Computed values

Formula, Space group, System, Method, Result
Zn2MgO3, I4/mmm, at 6 GPa, r²SCAN, "average κL at 300 K 20.04 W/(m·K); lattice contribution to the thermal conductivity normal to the c axis at 300 K 21.93 W/(m·K); κl,avg (300 K, no isotope scattering) 20.46 W/(m·K)"
stannite HgCu2GeS4, I-42m, "-2.25% uniaxial strain along [110], other dimensions held", r²SCAN, strain energy 4.164 meV per atom; stress along the uniaxial loading direction (positive for tension) -3.014 GPa
InRh3Ca2, R-3m, -, MS-B86bl, average volume per atom 19 Å^3/atom
MgZrSiO5, Cc, -, PBEsol, ΘD (elastic) 567.7 K